Simulation summary

InAlN₂ (space group R3m, rhombohedral); PET-OMat-S (machine-learned potential); volume: 13.2 Å³/atom
TaWTi₂ (space group F4̄3m, cubic), keeping the TaWMo₂ lattice; DFT (PBEsol); mean distance to the nearest neighbour: 2.744 Å; mean distance from the Ti site to its 8 nearest neighbours: 2.744 Å
zinc-blende GaSb (space group F-43m); DFT (PBEsol); bulk modulus: 52 GPa; vs lab value: bulk modulus 55 GPa (crystalline)
NaZnSb (space group P4/nmm, tetragonal), (001) in-plane biaxial strain of -1%; PET-OMAD-S (machine-learned potential); energy relative to the unstrained cell: 1.115 meV/atom; mean in-plane stress, positive in tension: -0.779 GPa